First-principles data

near-interface O vacancy in Al2O3/Si(001), 0.2 Å into the amorphous Al2O3 from interface 1, the upper (001) face of Si against Al2O3, at a site bonded to 1 Al + 2 Si, Fermi level at the VBM of Si, against O2 molecules
functional: DFT-r2SCAN
remark: one site in one model; not checked against measurements
ΔHf (q = 0): 4.67 eV

GaNb4S8 (F-43m), r2SCAN structure
functional: DFT-PBEsol
average Fermi velocity: 1.73 ×10⁵ m/s

dissociation of adsorbed Mo(acac)3 into adsorbed Mo(CH3C(O)CC(CH3)O)(acac)2 and adsorbed H on Mo(110), acac: acetylacetonate
functional: harmonic transition-state theory on r2SCAN+rVV10//rev-vdW-DF2
remark: the same calculation in rev-vdW-DF2 missed its lab check on barriers
decadic logarithm of the forward rate coefficient in s⁻¹ at 200 °C: 5.3
decadic logarithm of the forward rate coefficient in s⁻¹ at 300 °C: 6.8
decadic logarithm of the forward rate coefficient in s⁻¹ at 400 °C: 7.9
log₁₀(k_−1/s⁻¹), reverse step, per site with θ = 1 for each reacting adsorbate, T = 300 °C: 3.9
log10 of the reaction probability per incident gas molecule at 300 °C: 0.0

gaseous TaCl2Br2, name: dibromodichlorotantalum
functional: ωB97M-V//ωB97X-D3(BJ)
remark: not checked against measurements
first vertical ionization energy: 7.55 eV
first adiabatic ionization energy: 7.15 eV
vertical electron affinity EA_v: 1.78 eV
adiabatic electron affinity: 2.08 eV
negative-ion vertical detachment energy: 2.43 eV

adsorbed RuO3 on Ru(10-15)
functional: detailed balance with unit sticking on RPBE//rev-vdW-DF2
remark: the same calculation in rev-vdW-DF2 missed its lab check on binding energies
log10 of the thermal desorption rate constant k_des in s⁻¹ at 200 °C: -32.3
log10 of the thermal desorption rate constant k_des in s⁻¹ at 300 °C: -23.5
log10 of the thermal desorption rate constant k_des in s⁻¹ at 400 °C: -17.3

Si-doped Ir(111) (one substitutional dopant, site 4.4 Å below the surface)
functional: rev-vdW-DF2
remark: this method missed its lab check on pure metals
E_sub (Si replacing Ir, solid Si and Ir as references): -0.18 eV

CH2N(ads) → CH2(ads) + N(ads) on Si-terminated Mo5Si3(110)
functional: optB88-vdW//rev-vdW-DF2
remark: the same calculation in rev-vdW-DF2 missed its lab check
barrier height from the adsorbed reactant to the transition state: 1.44 eV

the gas-phase reaction WCl5 + cyclo[OSiH2OSiH2OSiH2] → W(OSiH2OSiH2OSiH2Cl)Cl4, second reactant: a molecular model of a siloxane ring of three Si; surface modeled: silica
functional: ωB97X-D3(BJ)
remark: the new group bends back onto the metal, which a surface may not allow; the bond is only partly broken in the product
Hirshfeld partial charge on W in the reaction product: 0.53 e
q(Si) at the reaction center of the product molecule (Hirshfeld): 0.44 e

one fluorine atom introduced into the amorphous Ta4N5 structure, in one cell, at the most stable site, with nearby atoms Ta 2.08, Ta 2.27, Ta 2.30 Å away
functional: DFT-r2SCAN
remark: a most stable site has a host atom moved to another place, and a lower one may have been missed; a learned potential made the glass
ν_min of the three F modes (host fixed): 259 cm⁻¹
ν2 of F (fixed host, ν1 ≤ ν2 ≤ ν3): 334 cm⁻¹
highest of the three normal-mode frequencies of fluorine in a rigid host: 444 cm⁻¹

InGaZnO4 (amorphous, quench rate = 3 K/ps), Zn atom (neighbours O at 1.92, 1.97, 1.97 and 2.12 Å; nearest metal Ga at 2.84 Å; 5.42 Å from the defect) at an O vacancy holding two H (charge +1; as H2; the missing O was bonded to 1 In, 1 Ga and 1 Zn; nearest metals In at 2.1 Å, Zn at 2.4 Å, Zn at 2.9 Å, Ga at 3.0 Å and Ga at 3.2 Å)
functional: DFT-r2SCAN
remark: a learned potential made the glass; it may ionize in a larger cell; this form is never the stable one in HSE06
Ns↑ − Ns↓ in the atom's PAW sphere: 0.003 electrons
p-electron spin moment of the atom within its PAW sphere: 0.001 electrons
local d spin magnetization in the PAW sphere: 0.001 electrons

oxygen interstitial defect in amorphous In-Ga-Zn oxide of metal composition In:Ga:Zn = 2:1:2, at a site where it rests at charge 0 as a peroxide ion, with O bonded to Ga at 1.93 Å, In at 2.32 Å, In at 2.50 Å, and O bonded to Ga at 1.99 Å, Zn at 2.05 Å
functional: DD-PBE0
remark: a learned potential made the glass; not checked against measurements, and a related check on crystals missed; a single hole may be bound too weakly; one site in one model; includes a lasting rearrangement of the glass
E_CBM - E(0/-): 0.60 eV
E_CBM - E(-/2-): 1.47 eV
E(0/-) - E_VBM: 2.49 eV
E(-/2-) - E_VBM: 1.62 eV

hydrogen–gold neutral-atom pair in isolation, lowest electronic state found, head-on collision, by centre-of-mass energy
functional: scalar-relativistic CCSD(T)
remark: not checked against measurements
closest-approach distance at 1 eV: 1.086 Å
closest-approach distance at 3 eV: 1.028 Å
closest-approach distance at 10 eV: 0.904 Å
closest-approach distance at 30 eV: 0.741 Å
closest-approach distance at 100 eV: 0.544 Å
closest-approach distance at 300 eV: 0.376 Å

a free-standing (001) film of 2 cation layers cut from non-polar orthorhombic (Pbcn) HfO2, indexed on a 4.9 × 5.7 × 5.2 Å cell, bare
functional: r2SCAN+rVV10
remark: not checked against measurements; the film left that phase as it relaxed, and what it became depends on the search
effective co-ordination number of cation layer 1, counting inwards from each face and averaging the two: 4.9

PSG with a 1:8 P:Si atomic ratio (modeled as Si32P4O74), reaction Si-O + HF → Si-F + H-O of one molecule with one Si-O bond, at one 1.63 Å bond picked for a low product, with the attacked Si bonded to 4 O, and the leaving O to 2 Si at an angle of 156° to the bond
functional: PBE0-D3(BJ) on r2SCAN+rVV10 geometries
remark: the glass is a bond-switching model
computed Eg(Γ) before the molecule arrives: 7.85 eV
computed band gap Eg of the simulation cell (Γ point, pre-reactive complex): 7.79 eV
computed zone-centre energy gap of the cell at the reaction's saddle point: 7.83 eV
computed cell bandgap at the Γ point after the reaction: 7.84 eV

amorphous Al2O3 film on amorphous InGaZn4O7, O atom (bonded to 2 Al at 1.73 to 1.78 Å and 1 Zn at 2.10 Å; 2.6 Å from the defect's centre; 0.2 Å into the amorphous InGaZn4O7 from the interface) at C on O's site with added H (charge -1; 1.6 Å into the amorphous InGaZn4O7 from the interface) in a stack
functional: DFT-HSE06
remark: one small model of the interface; a lower structure may be missing
q_O (IAO, ground state): -1.02 e

bare W(110), tetraisopropoxohafnium adsorbed on a full inhibitor layer of butanethiol (bound by BuSH → C4H9* + S* + ½ H2; 2.7 per nm²), less one molecule per cell,, 1.48 nm² cell
functional: rev-vdW-DF2//r2SCAN+rVV10
remark: not checked against measurements
adsorption energy for molecular (undissociated) adsorption, negative if favorable: -1.72 eV

Cl substituting for Cu at the coincidence interface of Al-terminated θ-CuAl2(001) with TiN(001), one solute atom per 0.72 nm², matched at 1:4 surface cells, rotated by 0°, TiN strained by 0.3% and 0.3%
functional: DFT-PBEsol
remark: not checked against measurements; an idealized interface, with no sites tried inside the TiN; the solute relaxes over 1 Å off that site
min E_seg vs. substitutional solute in bulk CuAl2 (E_seg < 0: segregation favored): -1.03 eV

restructured amorphous Si3N4 surface bearing NH2 and NH following exchange of 3.4 NH2 per nm² for chlorine, 1.16 nm² cell
functional: r2SCAN+rVV10
remark: a rebuilt layer, which a real surface needn't reach; from a provisional projection; one patch of a glass that a learned potential made
mean ICOHP for Cl-Si pairs where the added Cl binds to 1 Si: -7.49 eV
mean ICOBI per Cl–Si bond, added Cl with 1 Si neighbors: 0.84

Sc_Mo defect in a free-standing 2H-MoSe2 monolayer
functional: DFT-HSE06
q_max (stable charge states): 0.00 e
lowest accessible stable charge state q: -2 e

antipolar orthorhombic (Pbca) Hf0.5Zr0.5O2 with Gd on 6.25% of the cation sites and compensating vacancies on 1.56% of the O sites, clamped to the polar phase's (111) plane at -2% biaxial strain, in its own lowest orientation, one quasi-random Hf15Zr15Gd2O63 cell
functional: DFT-PBEsol
remark: not checked against measurements
relative energy with respect to the ferroelectric Pca2_1 film: -9.0 meV per formula unit

AlN(0001), with NH2 on three in four of the top Al atoms and NH3 on the rest, reaction N-H* + MoO2(acac)2 → N-MoO2(acac)* + Hacac (MoO2(acac)2 = bis(acetylacetonato)dioxomolybdenum), 1.00 nm² cell
functional: ωB97M-V//r2SCAN+rVV10
remark: r2SCAN+rVV10 missed its lab check on barriers; a higher saddle may lie on the way; an unconfirmed saddle; crowded by its periodic images; the polar slab has an unscreened field
reaction barrier from the adsorbed state: 1.99 eV

wurtzite GaN doped with 41.7% Sc on the cation sites, (0001) film at +2% biaxial strain, one quasi-random Ga28Sc20N48 cell, single domain
functional: DFT-PBEsol
remark: not checked against measurements
stiffness coefficient C11: 250 GPa
stiffness coefficient C12: 129 GPa
stiffness coefficient C13: 118 GPa
stiffness coefficient C33: 143 GPa
stiffness coefficient C44: 83 GPa

the gas-phase dissociative electron attachment e⁻ + RuMeF3 → RuF3⁻ + CH3
functional: PBE0-D3(BJ)//ωB97X-D3(BJ)
remark: not checked against measurements; a ground state's spin is unsure
0 K thermochemical limit for the reaction: -0.74 eV

Al(NMe2)3 adsorbed on amorphous SiO2 with 4.1 OH per nm², coverage 0.69 per nm², intact
functional: r2SCAN+rVV10
remark: one small patch, and a learned potential made the glass; the surface is metastable, as it has a lower form; at best metastable, as a reacted form is lower in r2SCAN+rVV10
shortest interfacial N-Si bond, adsorbate N to substrate Si: 2.07 Å
shortest interfacial Al-O bond, adsorbate Al to substrate O: 1.87 Å
shortest donor-H-to-acceptor distance in O-H···N hydrogen bonds from the surface: 1.54 Å
largest Δd(Al-N) on adsorption: 0.136 Å
largest Δd(C-N) on adsorption: 0.032 Å
largest Δd(C-H) on adsorption: -0.014 Å

the gas-phase reaction TiMe4 + HF → TiMe3F + CH4
functional: transition-state theory on r2SCAN-D4//PBE0-D3(BJ)
remark: not checked against measurements; the reactants first form a complex; the barrier from the reactants' complex may be much higher
log10 of the pseudo-first-order rate coefficient (s⁻¹) at 200 °C under 100 Pa of the co-reactant: 4.8
log10 of the pseudo-first-order rate coefficient (s⁻¹) at 300 °C under 100 Pa of the co-reactant: 4.6
log10 of the pseudo-first-order rate coefficient (s⁻¹) at 400 °C under 100 Pa of the co-reactant: 4.4

HZO (Pc), H_i-H_i associate, polar orthorhombic phase, Hf and Zr in alternate (001) planes, charge -1, spin 1/2, about C1 symmetry, nucleus: Hf with 7 O at 2.06 to 2.24 Å, 6.36 Å from the atom with the most spin, mean of 2 alike
functional: DD-PBE0 on HSE06 geometries
remark: hardly checked against measurements for such a metal; this charge is never the stable one; the isotropic part lacks core polarization
¹⁷⁷Hf Fermi contact hyperfine interaction: 17.5 MHz
axial hyperfine constant b of hafnium-177 with A∥ = a + 2b: 0.51 MHz

amorphous oxide with a metal composition of In:Ga:Zn = 1:4:1, O atom (bonded to 2 Ga and 1 Zn at 1.81 to 1.94 Å), defect-free, quenched sample 2
functional: DFT-r2SCAN
remark: such values missed their lab check; a learned potential made the glass
C_Q(¹⁷O): 4.81 MHz
asymmetry parameter η of the electric field gradient tensor: 0.68

SiClCH3* ⟶ SiCH3* + Cl* at the Ni-terminated (100) facet of δ-phase Ni2Si (lattice constants b < a < c)
functional: optB88-vdW//rev-vdW-DF2
remark: not checked against measurements
ΔE_rxn (species adsorbed separately): -0.13 eV

native oxide of molybdenum, modeled as amorphous MoO3 with 4.1 OH per nm², reaction O-H* + MoO2Cl2 → O-MoO2Cl* + HCl at a full inhibitor layer of (dimethylamino)trimethylsilane (bound by SiMe3(NMe2) + H* → SiC3H9* + C2H7N; 2.7 per nm²), 1.46 nm² cell
functional: ωB97M-V//r2SCAN+rVV10
remark: not checked against measurements; a surface atom is drawn up, over an unknown barrier; one patch of a glass that a learned potential made
ΔE_rxn (separated reactants → separated products): -0.05 eV

vacancy on the Al sublattice at the Al-terminated (101) facet of D0_22-ordered Al3Ta, ideal cut, lowest-energy termination
functional: r2SCAN + transition-state theory with r2SCAN vibrations
remark: this method missed its lab check on pure metals' adatoms; this ideal face wouldn't be stable in equilibrium
decimal logarithm of the defect diffusivity in cm²/s for surface migration across [010] at 300 °C: -10.3
log10 surface mass diffusivity δD [cm³/s], stoichiometric crystal, across [010], 100 °C: -27.6
log10 surface mass diffusivity δD [cm³/s], stoichiometric crystal, across [010], 300 °C: -21.5
log10 surface mass diffusivity δD [cm³/s], stoichiometric crystal, across [010], 400 °C: -19.8

bixbyite In2O3 (Ia-3), Sb on In's site, S6-symmetric In site, charge +2, no free-carrier scattering, 1e20 defects/cm³, 300 K, relaxation-time approximation
functional: PBEsol (partly with r2SCAN force constants) + T-matrix and Boltzmann transport
remark: the same calculation in r2SCAN missed its lab check on dopants that give free carriers; the defect's scattering is probably a little low
phonon frequency at 50% thermal conductivity accumulation: 1.5 THz
phonon MFP at 50% thermal conductivity accumulation: 130 nm

Hg-doped Σ7 (321)[-111] symmetric tilt grain boundary in fcc Al, one solute atom per 1.19 nm²
functional: DFT-r2SCAN
remark: only its sign was checked against measurements
Rice-Wang change in work of separation per solute atom, solute left in its as-cleaved position (negative if embrittling): -0.57 eV
areal change in separation energy caused by the solute, with no solute rearrangement to other sites on the fracture surface: -0.08 J/m²